* hydroxylated monoclinic HfO2(-111), with 2.3 terminal OH and 2.3 bridging OH per nm², reaction [C4H9S]* + MoO2Cl2 → Cl* + [C4H9S]MoO2Cl* at a full inhibitor layer of butanethiol (bound by BuSH + OH* → C4H9S* + H2O; 3.8 per nm²), less one molecule per cell,, 1.31 nm² cell, gas at 10 Pa: transition-state theory on rev-vdW-DF2//r2SCAN+rVV10 (remark: not checked against measurements; from a constrained structure, not a true saddle; in the adsorbed product the ligand only bridges to the surface; the product can fall back, so it assumes a further step that takes 1 s; the separated products may be too high; with estimated vibrations) log₁₀ of the net reaction rate per surface site (s⁻¹) at 250 °C, side reactions ignored -1.2, log₁₀ of the net reaction rate per surface site (s⁻¹) at 400 °C, side reactions ignored -2.6, log₁₀ of the net reaction rate per surface site (s⁻¹) at 550 °C, side reactions ignored -4.5
* bare Ru(10-10), reaction MoF6 → MoF5* + F*, 0.92 nm² cell: r2SCAN+rVV10 (remark: this method missed its lab check on barriers; r2SCAN+rVV10's magnetism here may be an artefact) barrier height measured from the adsorbed state 0.21 eV, E$_{TS}$ − E(separated reactants) -3.14 eV